Simulation summary

According to DFT (PBEsol), perovskite SrTiO3 with 2 Hf for Ti in 8 formula units (one quasi-random cell, stress-free, space group Cc, pseudocubic axes a ≤ b ≤ c, single domain at 0 K and fixed strain) (remark: the same calculation in r2SCAN+rVV10 missed its lab check; a very soft mode makes the permittivity uncertain along one axis; functionals give different space groups; the cell is polar, so this may be a frozen ferroelectric's response; omits the quantum motion that keeps real SrTiO3 non-polar) has a lowest principal static permittivity of 49.0, a middle principal static permittivity of 145 and a highest principal static permittivity of 249.
At the r2SCAN+rVV10 with PBEsol's Born charges and ε∞ level, SrTiO3 (perovskite, 4 f.u. cell, 1 Cd in place of Sr) (stress-free, space group Cm, pseudocubic axes a ≤ b ≤ c, single domain at 0 K and fixed strain) (remark: this method missed its lab check; a very soft mode makes the permittivity uncertain along one axis; functionals disagree over twofold along one direction; functionals disagree on how polar it is; the cell is polar, so this may be a frozen ferroelectric's response; omits the quantum motion that keeps real SrTiO3 non-polar) shows a lowest principal static permittivity of 128, a middle principal static permittivity of 227 and a highest principal static permittivity of 2490.
At the DFT (PBEsol) level, TiO2 in the rutile structure with In on 2 of the Ti sites and F on 2 of the O sites in 8 formula units (lowest arrangement found, stress-free, space group Amm2, the ideal rutile cell's axes a ≤ b, single domain at 0 K and fixed strain) (remark: the same calculation in r2SCAN+rVV10 missed its lab check; undoped rutile TiO2 comes out much too soft) shows a lowest principal static permittivity of 20.0, a middle principal static permittivity of 40.8 and a highest principal static permittivity of 106.
According to r2SCAN+rVV10 with PBEsol's Born charges and ε∞, TiO2 in the rutile structure with Er on 1 of the Ti sites and F on 1 of the O sites in 8 formula units (most stable arrangement identified, unstressed, Cm (No. 8), ideal rutile frame with a ≤ b, mechanically clamped monodomain at 0 K) (remark: this method missed its lab check; the cell is polar, so this may be a frozen ferroelectric's response; undoped rutile TiO2 comes out much too soft) has a lowest principal static permittivity of 59.2, a middle principal static permittivity of 80.7 and a highest principal static permittivity of 105.
At the DFT (PBEsol) level, Ruddlesden-Popper Ba3Hf2O7 ((001) film at +2% biaxial strain, space group Cmcm, the ideal Ruddlesden-Popper cell's axes a ≤ b, single domain at 0 K and fixed strain) (remark: not checked against measurements; functionals give different space groups) shows a lowest principal static permittivity of 20.8, a middle principal static permittivity of 62.9 and a highest principal static permittivity of 81.8.
At the r2SCAN+rVV10 with PBEsol's Born charges and ε∞ level, an anatase cell of 8 TiO2 units in which scandium replaces 2 of the titanium atoms and 1 oxygen atom is missing (lowest-energy configuration in the search, zero-stress geometry, symmetry P1, a ≤ b along the parent anatase axes, single-domain crystal at constant strain, 0 K) (remark: this method missed its lab check; the anatase cell is probably only metastable; the anatase cell is partly reconstructed) shows a lowest principal static permittivity of 17.7, a middle principal static permittivity of 21.0 and a highest principal static permittivity of 27.9.
At the DFT (PBEsol) level, oxygen-deficient Mg-doped rutile TiO2 (1 Ti-site Mg and 1 O vacancy in 8 f.u.) (lowest-energy configuration found, (110) film under 0% biaxial strain, space group Cm, ideal rutile axes with a ≤ b, single domain at 0 K and constant strain) (remark: the same calculation in r2SCAN+rVV10 missed its lab check; for one orientation of the dopants; the cell is polar, so this may be a frozen ferroelectric's response; undoped rutile TiO2 comes out much too soft) shows a lowest principal static permittivity of 71.7, a middle principal static permittivity of 102 and a highest principal static permittivity of 141.
At the DFT-LDA level, Sn-substituted rutile TiO2 (1 Sn_Ti per 8-f.u. cell) (epitaxial (110) film fully strained on a MoO2 substrate, monoclinic Cm, parent rutile axes a ≤ b, monodomain, 0 K, strain held fixed) (remark: the same calculation in r2SCAN+rVV10 missed its lab check; the cell is polar, so this may be a frozen ferroelectric's response; undoped rutile TiO2 comes out much too soft) shows a lowest principal static permittivity of 29.9, a middle principal static permittivity of 69.2 and a highest principal static permittivity of 71.8.
According to DFT-LDA, anatase TiO2 with 2 Sc for Ti and 2 Cl for O in 8 formula units (lowest arrangement found, stress-free, space group P1, the ideal anatase cell's axes a ≤ b, single domain at 0 K and fixed strain) (remark: the same calculation in r2SCAN+rVV10 missed its lab check) has a lowest principal static permittivity of 10.7, a middle principal static permittivity of 31.9 and a highest principal static permittivity of 33.8.
According to r2SCAN+rVV10 with PBEsol's Born charges and ε∞, perovskite CaHfO3 ((110) film at -2% biaxial strain, space group Pnma, pseudocubic axes a ≤ b, single domain at 0 K and fixed strain) (remark: not checked against measurements) has a lowest principal static permittivity of 22.3, a middle principal static permittivity of 23.5 and a highest principal static permittivity of 26.3.
According to DFT (PBEsol), rutile TiO2 with 2 Hf for Ti in 8 formula units (one quasi-random cell, stress-free, space group P1, the ideal rutile cell's axes a ≤ b, single domain at 0 K and fixed strain) (remark: the same calculation in r2SCAN+rVV10 missed its lab check; the cell is polar, so this may be a frozen ferroelectric's response; undoped rutile TiO2 comes out much too soft) has a lowest principal static permittivity of 73.7, a middle principal static permittivity of 86.7 and a highest principal static permittivity of 107.
At the r2SCAN+rVV10 with PBEsol's Born charges and ε∞ level, (Ba, Ta) co-doped anatase TiO2 (1 Ba_Ti + 2 Ta_Ti in 8 f.u.) (lowest-energy configuration in the search, zero-stress geometry, symmetry P2, a ≤ b along the parent anatase axes, single-domain crystal at constant strain, 0 K) (remark: this method missed its lab check) shows a lowest principal static permittivity of 19.5, a middle principal static permittivity of 30.7 and a highest principal static permittivity of 42.1.
At the r2SCAN+rVV10 with PBEsol's Born charges and ε∞ level, TiO2 in the rutile structure with Al on 1 of the Ti sites and F on 1 of the O sites in 8 formula units (lowest-energy configuration found, (001) film under 0% biaxial strain, space group Cm, ideal rutile axes with a ≤ b, single domain at 0 K and constant strain) (remark: this method missed its lab check; undoped rutile TiO2 comes out much too soft) shows a lowest principal static permittivity of 70.9, a middle principal static permittivity of 79.6 and a highest principal static permittivity of 121.
At the r2SCAN+rVV10 with PBEsol's Born charges and ε∞ level, oxygen-deficient Bi-doped rutile TiO2 (2 Ti-site Bi and 1 O vacancy in 12 f.u.) (lowest arrangement found, stress-free, space group Pm, the ideal rutile cell's axes a ≤ b, single domain at 0 K and fixed strain) (remark: this method missed its lab check; the rutile cell is partly reconstructed; the rutile cell can't hold a distortion that may lower it; a very soft mode makes the permittivity uncertain along one axis; functionals disagree on whether it's polar; the cell is polar, so this may be a frozen ferroelectric's response; its symmetry isn't settled; undoped rutile TiO2 comes out much too soft) shows a lowest principal static permittivity of 33.4, a middle principal static permittivity of 45.8 and a highest principal static permittivity of 89.2.
At the DFT (PBEsol) level, rutile TiO2 ((001) film strained 25% of the way to the lattice of MoO2, space group I212121, the ideal rutile cell's axes a ≤ b, single domain at 0 K and fixed strain) (remark: the same calculation in r2SCAN+rVV10 missed its lab check; its symmetry isn't settled; undoped rutile TiO2 comes out much too soft) shows a lowest principal static permittivity of 156, a middle principal static permittivity of 170 and a highest principal static permittivity of 443.
At the DFT (PBEsol) level, oxygen-deficient Al-doped rutile TiO2 (2 Ti-site Al and 1 O vacancy in 16 f.u.) ((101) film commensurately strained to a SnO2 substrate, minimum-energy configuration among those examined, P1, ideal rutile crystal axes, single domain, 0 K, all strains held constant) (remark: the same calculation in r2SCAN+rVV10 missed its lab check; the rutile cell can't hold a distortion that may lower it; for one orientation of the dopants; the cell is polar, so this may be a frozen ferroelectric's response; undoped rutile TiO2 comes out much too soft) shows a lowest principal static permittivity of 25.3, a middle principal static permittivity of 81.9 and a highest principal static permittivity of 98.6.